DFT results

Compound	Space group	System	Method	Remark	Result
RuAg3 intermetallic	P-6m2	-	HISS	-	density of states within about 0.2 eV of the Fermi level 0.295 states/eV per atom; spin polarisation near the Fermi level -9.52 %
C15 ZrCr2	Fd-3m	-	r2SCAN	-	density of states within about 0.2 eV of the Fermi level 0.615 states/eV per atom; shear modulus (Hill average) 51.33 GPa; Young's modulus (Hill average) 141.4 GPa; elastic constant C11 254.5 GPa; elastic constant C12 161.1 GPa; elastic constant C44 54.65 GPa
Pt6AuSb (platinum gold antimonide)	Fm-3m	-	WC	-	density of states within about 0.2 eV of the Fermi level 0.868 states/eV per atom
InAsSnS	R3m	-	PBEsol	-	density of states within about 0.2 eV of the Fermi level 0.129 states/eV per atom
NiPtSn2	P-3m1	-	r2SCAN-L	-	density of states within about 0.2 eV of the Fermi level 0.450 states/eV per atom; mean Fermi velocity 8.022 10⁵ m/s
HfAuCu4	F-43m	-	optB86b-vdW	-	density of states within about 0.2 eV of the Fermi level 0.511 states/eV per atom
L12 Ni3Ge	Pm-3m	-4.5% (111) biaxial strain, out-of-plane dimension fixed	HSE06	doubtful: the average over energy may be far from the value at the Fermi level itself, and can even change the other way	density of states within about 0.2 eV of the Fermi level 0.314 states/eV per atom
LaPtGa2Al	Imm2	-	PBEsol	-	density of states within about 0.2 eV of the Fermi level 0.480 states/eV per atom; shear modulus (Hill average) 44.26 GPa; Young's modulus (Hill average) 115.7 GPa; Drude plasma energy (mean over directions) 4.387 eV; resistivity times mean free path, ρλ (mean over directions) 14.81 10⁻¹⁶ Ω m²; Poisson's ratio (Hill average) 0.307